{"compound": "a 3-atom Sn cluster on bare TiN(111), ending in Ti", "system": "unreacted with the surface", "method": "RPBE", "remark": "the same calculation in r2SCAN+rVV10 missed its lab check; a much lower form may have been missed; the program warned about an electronic state; the slab's magnetism may be an artefact", "energy of the heaped or upright form less the flat-lying form [eV]": 4.65}
{"compound": "a 3-atom Au cluster on a free monolayer of MoS2, with one top S in 16 missing", "system": "unreacted with the surface", "method": "rev-vdW-DF2", "remark": "the same calculation in r2SCAN+rVV10 missed its lab check; the flat form isn't level", "energy of the heaped or upright form less the flat-lying form [eV]": -0.27}
{"compound": "W_2 supported on hydroxylated α-Al2O3 (0001) with 15.3 bridging OH/nm²", "system": "non-reacted adsorption configuration", "method": "rev-vdW-DF2", "remark": "the same calculation in r2SCAN+rVV10 missed its lab check; may include a change of the surface itself; rests on an intact structure that is metastable against reacting with the surface; the flat form isn't level", "energy of the heaped or upright form less the flat-lying form [eV]": -0.01}
{"compound": "Au_3 cluster on the clean distorted cubic TaN(100) surface", "system": "non-reacted adsorption configuration", "method": "DFT (PBEsol)", "remark": "the same calculation in r2SCAN+rVV10 missed its lab check; a soft, vacancy-free slab, unlike the real crystal", "energy of the heaped or upright form less the flat-lying form [eV]": 0.95}
{"compound": "In5/H-Si(111), with one H on every top Si atom", "system": "non-reacted adsorption configuration", "method": "r2SCAN+rVV10", "remark": "this method missed its lab check; a larger cell may hold a lower, longer shape; rests on an intact structure that is metastable against reacting with the surface; the flat form may be barely stable, or a saddle", "energy of the heaped or upright form less the flat-lying form [eV]": -0.22}